DFT results

MS2 gives B2 PtAl in #221 a DOS within ~0.2 eV of E<sub>F</sub> of 0.327 states/eV per atom and an avg. Fermi velocity v<sub>F</sub> of 10.16 10⁵ m/s. r2SCAN predicts that tetragonal EuSnO<sub>2</sub>Cl<sub>2</sub> in #99 (remark: doubtful) has a DOS within ~0.2 eV of E<sub>F</sub> of 0.596 states/eV per atom and a spin polarization near the Fermi level of 58.69 %.